Simulation summary

crystal	system	method	remark	result
amorphous InGaZnO4 (cooled at 270 K/ps)	Ga atom (bonded to 4 O at 1.81 to 1.90 Å), defect-free, quenched sample 1	r2SCAN with semicore states	such values missed their lab check; a learned potential made the glass	C_Q (e²qQ/h) of ⁷¹Ga 20.0 MHz
gas-phase dissociative ionization e⁻ + Ta(NtBu)H2 → TaH2 + NtBu⁺ (rearranged) + 2 e⁻	-	PBE0-D3(BJ)//ωB97X-D3(BJ)	not checked against measurements; a ground state's spin is unsure	thermochemical threshold at 0 K 12.16 eV